Computed values

At the r²SCAN level, cubic Ca2NiHg (space group Fm-3m) shows a net spin moment of 0.00 μ_B/atom.